First-principles data

Q: What does GGA-PBE give for a (11-20)-oriented hexagonal AlB2 surface [No. 191] (slab thickness = 7.5 Å) (remark: doubtful: it includes the strain energy of another functional's geometry)?
A: The surface energy is 2.26 J/m².